Simulation summary

Crystal; Space group; Case; Functional; Remark; Result
titanium monoselenide; P6̄m2; -; r2SCAN+D3(BJ)-ATM; -; density of states within about 0.4 eV of the Fermi level 0.309 states/eV per atom
RuAl2; Fddd; P substituting for Al, 1 in 32; DFT-r2SCAN; -; "lattice constant a 4.698 Å; lattice constant b 7.980 Å; lattice constant c 8.784 Å; mean distance from the doped site to its 10 nearest neighbours 2.607 Å; change in volume per atom -0.174 %"
Ta₂VO₆ (010) surface; C2/m; 5.6 Å film; r2SCAN+rVV10; -; electron affinity 2.48 eV
ScAu₅ (101̄0) surface; P6̄2m; 13.0 Å film; DFT-PBEsol; -; surface energy 1.21 J/m²
InGa₂AsSb₂; Imm2; -; DFT-HSE06; -; theoretical band gap 0.59 eV
Ga4AlN3P2; C2; -; GW (G0W0 from PBE); -; "theoretical widest gap near the Fermi level 2.303 eV; theoretical gap between filled and empty levels 2.303 eV"
Nb₂Pd; P4/nmm; -; rev-vdW-DF2; -; density of states within about 0.4 eV of the Fermi level 0.836 states/eV per atom
MgCN2; R-3m; (10-10) surface, 7.5 Å film; DFT-HSE06; -; theoretical smallest direct gap 0.844 eV
Ca₂Pd₆Sn; P3̄; neutral missing Pd atom, 27-atom cell, from the pure elements; r2SCAN+D3(BJ)-ATM; -; formation energy 1.33 eV
CsKZn₂As₂; P3̄m1; -; DFT-HSE06; -; "lattice constant a 4.260 Å; lattice constant c 11.08 Å; density 4.317 g/cm³; mean distance to the nearest neighbour 2.872 Å; shortest distance between two atoms 2.460 Å"
nickel monosilicide (100) surface; Pmmn; 4.4 Å film; DFT (LDA); doubtful: it includes the strain energy of another functional's geometry; surface energy 2.08 J/m²
ordered Sc₀.₂In₀.₈N (100) surface; I4/m; 3.6 Å film; DFT-PBEsol; -; surface energy 1.27 J/m²
Mn5BeTe6; Cm; -; DFT (LDA); not the ground state; magnetic moment 2.05 μB per atom
Ga₃NAsSb (010) surface; Imm2; 5.9 Å film; MS-PBEl; doubtful: the k-mesh, or the interpolation on it, may be too coarse; density of states within about 0.2 eV of the Fermi level 0.165 states/eV per atom
vacancy-ordered double perovskite rubidium hexaiodopalladate (111) surface; -; 6.4 Å film; HSEsol; -; electron affinity 5.05 eV
Mg₄Pt₂GaSi; P6̄m2; -; DFT-HSE06; doubtful: it includes the strain energy of another functional's geometry; formation energy -0.74 eV per atom
HfMoN; P3m1; C-for-N substitution, 1 in 9; HSEsol; -; density of states within about 0.4 eV of the Fermi level 0.275 states/eV per atom
rhombohedral LaNiO₃ (112̄0) surface; -; 8.1 Å film; DFT-HSE06; -; ionization energy 6.70 eV
La6GeSe5; C2/m; (010) surface, 6.4 Å film; DFT-r2SCAN; -; density of states within about 0.2 eV of the Fermi level 0.393 states/eV per atom
CaFeNiAs₂ (100) surface; I4̄m2; 6.0 Å film; DFT-HSE06; "not the ground state; doubtful"; work function 3.90 eV
Ba₂AgAu₄Sb₃; C222; Pt-for-Au substitution (site 3 of 3), 1 in 12; DFT-HSE06; -; density of states within about 0.4 eV of the Fermi level 0.245 states/eV per atom
In₇Te₁₀; R32; Bi-for-In substitution (site 3 of 3), 1 in 14; PET-OMat-S (machine-learned potential); -; substitution energy 0.74 eV
Ca₆Mg₆Pd₁₁AuGa₁₂; P31m; -; DFT-PBEsol; -; density of states within about 0.4 eV of the Fermi level 0.412 states/eV per atom
Hf₃Zr₂C₃N₂; Cm; S-for-C substitution (site 1 of 3), 1 in 9; DFT-HSE06; -; substitution energy 0.27 eV